{"formula": "Tl4Ge2Te5", "sg": "P-1", "xc": "r2SCAN+rVV10", "formation energy per atom [eV atom⁻¹]": -0.2}
{"formula": "Cs2HgPb", "sg": "Cmcm", "xc": "HSE06", "formation energy per atom [eV atom⁻¹]": -0.3}